{"compound": "PbSnCl₄", "space_group": "P2₁/c", "system": "119Sn Mössbauer spectrum", "method": "r²SCAN+rVV10", "isomer shift against CaSnO3 or SnO2 (Sn) [mm/s]": 4.34, "quadrupole splitting (Sn) [mm/s]": -0.31, "field gradient Vzz (Sn) [×10²¹ V/m²]": 3.67, "field gradient's asymmetry (Sn)": 0.15}
{"compound": "BaMgZnSn₂", "space_group": "I4̄m2", "system": "119Sn Mössbauer spectrum", "method": "DFT-r2SCAN", "isomer shift against CaSnO3 or SnO2 (Sn) [mm/s]": 1.91, "quadrupole splitting (Sn) [mm/s]": 1.59, "field gradient Vzz (Sn) [×10²¹ V/m²]": -17.6, "field gradient's asymmetry (Sn)": 0.76}
{"compound": "InSn₂", "space_group": "C2/m", "system": "119Sn Mössbauer spectrum", "method": "DFT-r2SCAN", "isomer shift against CaSnO3 or SnO2 (Sn) [mm/s]": 2.90, "quadrupole splitting (Sn) [mm/s]": 0.23, "field gradient Vzz (Sn) [×10²¹ V/m²]": -2.48, "field gradient's asymmetry (Sn)": 0.94}
{"compound": "Ca₃Co₄Sn₄", "space_group": "I4̄3m", "system": "119Sn Mössbauer spectrum", "method": "DFT-r2SCAN", "isomer shift against CaSnO3 or SnO2 (Sn) [mm/s]": 1.82, "quadrupole splitting (Sn) [mm/s]": 1.67, "field gradient Vzz (Sn) [×10²¹ V/m²]": -20.2, "field gradient's asymmetry (Sn)": 0.00}
{"compound": "ScIrPtSn", "space_group": "F-43m", "system": "119Sn Mössbauer spectrum", "method": "DFT-r2SCAN", "isomer shift against CaSnO3 or SnO2 (Sn) [mm/s]": 1.23, "quadrupole splitting (Sn) [mm/s]": 0.00}
{"compound": "Sr₂Ag₄Ga₃Sn", "space_group": "P4̄m2", "system": "119Sn Mössbauer spectrum", "method": "DFT-r2SCAN", "isomer shift against CaSnO3 or SnO2 (Sn) [mm/s]": 2.05, "quadrupole splitting (Sn) [mm/s]": 1.13, "field gradient Vzz (Sn) [×10²¹ V/m²]": -13.6, "field gradient's asymmetry (Sn)": 0.00}
{"compound": "Ba3Al2Sn2", "space_group": "Immm", "system": "119Sn Mössbauer spectrum", "method": "DFT-r2SCAN", "isomer shift against CaSnO3 or SnO2 (Sn) [mm/s]": 1.87, "quadrupole splitting (Sn) [mm/s]": 0.57, "field gradient Vzz (Sn) [×10²¹ V/m²]": -6.14, "field gradient's asymmetry (Sn)": 0.87}
{"compound": "Sc₂RuSn", "space_group": "P4/mmm", "system": "119Sn Mössbauer spectrum", "method": "DFT-r2SCAN", "isomer shift against CaSnO3 or SnO2 (Sn) [mm/s]": 2.04, "quadrupole splitting (Sn) [mm/s]": 1.07, "field gradient Vzz (Sn) [×10²¹ V/m²]": -13.0, "field gradient's asymmetry (Sn)": 0.00}
{"compound": "La₄SnAsS₂", "space_group": "P2/m", "system": "119Sn Mössbauer spectrum", "method": "r²SCAN+rVV10", "isomer shift against CaSnO3 or SnO2 (Sn) [mm/s]": 2.04, "quadrupole splitting (Sn) [mm/s]": 0.11, "field gradient Vzz (Sn) [×10²¹ V/m²]": -1.23, "field gradient's asymmetry (Sn)": 0.73}
{"compound": "Au₃InSn₂", "space_group": "I4/mmm", "system": "119Sn Mössbauer spectrum", "method": "DFT-r2SCAN", "isomer shift against CaSnO3 or SnO2 (Sn) [mm/s]": 2.40, "quadrupole splitting (Sn) [mm/s]": 0.11, "field gradient Vzz (Sn) [×10²¹ V/m²]": -1.36, "field gradient's asymmetry (Sn)": 0.00}
{"compound": "HoMgSn", "space_group": "I4/mmm", "system": "119Sn Mössbauer spectrum", "method": "DFT-r2SCAN", "isomer shift against CaSnO3 or SnO2 (Sn) [mm/s]": 1.82, "quadrupole splitting (Sn) [mm/s]": -0.54, "field gradient Vzz (Sn) [×10²¹ V/m²]": 6.53, "field gradient's asymmetry (Sn)": 0.00}
{"compound": "KErSnI₆", "space_group": "P312", "system": "119Sn Mössbauer spectrum", "method": "r²SCAN+rVV10", "isomer shift against CaSnO3 or SnO2 (Sn) [mm/s]": 4.04, "quadrupole splitting (Sn) [mm/s]": 0.01, "field gradient Vzz (Sn) [×10²¹ V/m²]": -0.102, "field gradient's asymmetry (Sn)": 0.00}